First-principles data

| formula | case | method | computed E_g(surface) [eV] |
|---|---|---|---|
| nantokite (CuCl) | (110)-oriented surface, outermost layer half a plane of CuCl, subsurface CuCl | r²SCAN | 0.97 |